DFT results

formula & space group & system & theory & mean nearest-neighbour distance [angstrom] & extent of the slab's atomic coordinates along the surface normal [angstrom] & minimum interatomic distance [angstrom] \\
\hline
CuO & P42/mmc & (101) surface, 10.3 Å film & PBE & 1.899 & 8.765 & 1.846 \\
(010)-oriented In$_{2}$GaAs$_{2}$Sb surface & Imm2 & 6.4 Å slab & r²SCAN & 2.569 & 4.595 & 2.496 \\
(11$\bar{2}$0)-oriented wurtzite zinc sulphide surface & - & 11.3 Å slab & PBEsol & 2.279 & 9.731 & 2.235 \\
(100)-oriented D023 titanium trialuminide surface & I4/mmm & 9.7 Å slab & PBE & 2.750 & 8.160 & 2.692 \\
(100)-oriented NbMo$_{5}$ surface & P2/m & 8.3 Å slab & PBE & 2.588 & 6.819 & 2.445 \\
(001)-oriented rock salt lutetium nitride surface & - & 14.1 Å slab & PBEsol & 2.294 & 11.62 & 2.266 \\
(100)-oriented BiSbTe$_{3}$ surface & Immm & 6.8 Å slab & PBE & 3.030 & 5.649 & 2.854 \\
(001)-oriented hafnium phosphide surface & Fm$\bar{3}$m & 10.5 Å slab & PBE & 2.522 & 8.156 & 2.443 \\